According to DFT (PBEsol), monoclinic Ga$_{2}$Ag$_{2}$ZrMg$_{2}$ [C2/m] (remark: doubtful) has a RI at 589 nm of 3.776.

According to HSE06 hybrid DFT, a neutral Zn interstitial in SrZn4Ge3 [P4/mmm] (32-atom cell, from the pure elements) (remark: doubtful: it includes the strain energy of another functional's geometry) has an E$_{f}$ of 1.59 eV.